First-principles data

r2SCAN run on stillwellite-type lead borophosphate finished: powder d = 0.05 pm/V, largest d with pump and harmonic polarised alike = 0.07 pm/V, Miller ratio = 0.004 pm/V